Computed values

When monoclinic Ag$_2$VF$_6$ (#14) is calculated with r2SCAN+U, the magnetization M is 0.11 μB per atom. We ran r2SCAN+rVV10 on rhombohedral USc3Rb3S8 (R-3m) and found that its magnetization M is 0.00 μB per atom. When V2Ni2Rh (C2/m) is calculated with r2SCAN, the magnetization M is 0.00 μB per atom. When rhombohedral Ba$_4$GdMn$_3$O$_{12}$ (#166) is calculated with r2SCAN+U, the magnetization M is 0.45 μB per atom. When monoclinic Li$_3$MnTaO$_6$ (#5) is calculated with r2SCAN+U, the magnetization M is 0.27 μB per atom. When YbSn(PO4)2 (C2/c) is calculated with r2SCAN, the magnetization M is 0.01 μB per atom. We ran r2SCAN on tetragonal YTi$_2$In$_4$ (#139) and found that its magnetization M is 0.00 μB per atom. When KNpH2Br8 (P-1) is calculated with r2SCAN+rVV10, the magnetization M is 0.00 μB per atom. When orthorhombic W$_2$MoMn$_3$B$_4$ (#38) is calculated with r2SCAN, the magnetization M is 0.00 μB per atom. We ran r2SCAN+rVV10 on rhombohedral V$_2$CSe$_2$ (#166) and found that its magnetization M is 0.00 μB per atom. We ran r2SCAN+rVV10 on rhombohedral Rb$_4$Ce$_3$ScSe$_8$ (#166) and found that its magnetization M is 0.19 μB per atom. When monoclinic PbPdPaSe$_3$ (#11) is calculated with r2SCAN+rVV10, the magnetization M is 0.00 μB per atom. We ran r2SCAN+U on tetragonal Co$_2$Sc$_2$O$_7$ (#88) and found that its magnetization M is 0.00 μB per atom. We ran r2SCAN on monoclinic SrMnAl$_{11}$ (#12) and found that its magnetization M is 0.00 μB per atom. When Bi2PaMoO8 (Cmmm) is calculated with r2SCAN, the magnetization M is 0.00 μB per atom. We ran r2SCAN+rVV10 on Li2SrNpCl8 (P2/m) and found that its magnetization M is 0.25 μB per atom. When orthorhombic CoNi$_5$Pd$_{12}$ (#65) is calculated with r2SCAN, the magnetization M is 0.61 μB per atom. When orthorhombic Ag$_3$HfBr$_8$ (#21) is calculated with r2SCAN+rVV10, the magnetization M is 0.03 μB per atom. When tetragonal Mg$_{30}$ZnMnO$_{32}$ (#123) is calculated with r2SCAN+U, the magnetization M is 0.08 μB per atom. When tetragonal SrLa$_2$Fe$_2$O$_7$ (#107) is calculated with r2SCAN+U, the magnetization M is 0.00 μB per atom. When orthorhombic Co$_4$Ni$_3$ (#71) is calculated with r2SCAN, the magnetization M is 1.37 μB per atom. We ran r2SCAN+U on monoclinic LaCuZnFeO$_6$ (#7) and found that its magnetization M is 0.00 μB per atom. We ran r2SCAN on trigonal KPdIrO$_6$ (#149) and found that its magnetization M is 0.22 μB per atom. When monoclinic PuCuPbS3 (P21/m) is calculated with r2SCAN, the magnetization M is 0.83 μB per atom. When tetragonal FeNbO$_4$ (#119) is calculated with r2SCAN+U, the magnetization M is 0.00 μB per atom. When tetragonal UFr4Se4 (I-42m) is calculated with r2SCAN+rVV10, the magnetization M is 0.22 μB per atom. We ran r2SCAN on CoIr4Ga3 (I4/mmm) and found that its magnetization M is 0.31 μB per atom. We ran r2SCAN on tetragonal MoPt$_7$ (#139) and found that its magnetization M is 0.12 μB per atom. We ran r2SCAN+U on monoclinic Zn$_2$NpO$_2$(PO$_4$)$_2$ (#12) and found that its magnetization M is 0.07 μB per atom. When monoclinic NiVSe$_4$ (#10) is calculated with r2SCAN+rVV10, the magnetization M is 0.23 μB per atom. We ran r2SCAN on FeSi2 (Fm-3m) and found that its magnetization M is 0.00 μB per atom. We ran r2SCAN on rhombohedral Cu$_3$Pt$_3$S$_8$ (#166) and found that its magnetization M is 0.00 μB per atom.